Task: estimate the r2SCAN result for tetragonal BaNiRhAs₂ (space group I4̄m2, #119).
Answer: R(450 nm) 35 %, R(550 nm) 33 %, R(633 nm) 38 % and R(650 nm) 40 %

Q: What does r2SCAN give for orthorhombic Ag₃Al₄ (space group Imm2, #44)?
A: The R(450 nm) is 76 %, the R(550 nm) is 76 %, the R(633 nm) is 74 % and the R(650 nm) is 74 %.